compound & case & method & remark & attacked-P Bader charge [e] & net atomic charge of the leaving O from Bader analysis [e] & partial charge (Bader) on the molecule's Br [e] & partial charge (Bader) on the transferred H [e] \\
\hline
BPSG with an atomic ratio B:P:Si = 3:2:14 (modeled as Si$_{28}$B$_6$P$_4$O$_{75}$) & reaction P-O + HBr → P-Br + H-O of one molecule with one P-O bond, at one 1.58 Å bond picked for a low transition state and for a low product, with the attacked P bonded to 4 O, and the leaving O to 1 P and 1 Si at an angle of 137° to the bond, with the molecule beside it, before it reacts & r2SCAN+rVV10 & the glass is a bond-switching model & 3.78 & -1.59 & -0.32 & 0.30 \\